DFT results

PBEsol gives a monoclinic Te11Se(001) slab (space group C2) (17.7 Å film) a work function φ of 4.78 eV.
PET-OMat-S (machine-learned potential) gives pyrite-type copper disulfide a heat of formation of -0.10 eV per atom.
PBEsol gives a (110)-oriented slab of lead tin telluride (PbSnTe2) (about 10 Å thick ({100} on the underlying cubic axes), with Pt for the outermost Sn) a nearest-neighbor distance averaged over all atoms of 2.950 Å, an out-of-plane distance between the outermost atoms of 6.199 Å and a minimum distance d_min from a substitution site to any atom in the rest of the slab of 2.644 Å.
HSE06 gives a nanosheet of orthorhombic Ti2N2ClBr (space group Pmm2) (3 layers) (remark: doubtful) an electron affinity χ of 5.30 eV.
PBEsol predicts that a (100)-oriented slab of tungsten molybdenum silicide (WMoSi4) (about 8 Å thick ({001} on the underlying tetragonal axes), with As for the outermost Si) has a work function φ of 4.80 eV.
LDA predicts that a neutral missing O atom (V_O) (3-fold site) in hexagonal indium iron oxide (InFeO3) (space group P63/mmc) (30-atom cell) has a mean outward displacement of first-shell atoms from the defect site of 0.220 Å and a largest atomic shift in the host crystal of 0.220 Å.
Stillinger-Weber (force field) gives HgZnSe2 (space group P63mc) an atomic volume of 25.3 Å³/atom.
PBE+U predicts that a Ta atom occupying a Mo lattice site (Ta_Mo) in monoclinic manganese molybdate (space group P2/c) (1 in 4) (remark: not the ground state; doubtful) has a net spin magnetization integrated over the cell of 15 μB.
LDA predicts that the (100) surface of SnGe (space group Pmma) (6.5 Å film, hydrogen-capped) has an electron affinity χ of 3.89 eV.
PBE+D3 gives triclinic SiGe3N4O2 (space group P1) an average electron effective mass of 0.39 m₀.
r2SCAN gives a Cd atom occupying a Ga lattice site (Cd_Ga) (next to 1 P and 3 Sb) in rhombohedral Ga2PSb (space group R3m) (7.14% Cd) a lattice parameter a of 4.083 Å, a cell parameter along the c axis of 20.47 Å, an average distance from the dopant site to its 4 nearest neighbors of 2.647 Å and a change in cell volume per atom of 0.870 %.
PBE predicts that a neutral missing Cl atom (V_Cl) in sylvite (potassium chloride) (32-atom cell) has a maximum spin magnetic moment on a single atom of 0.010 μB.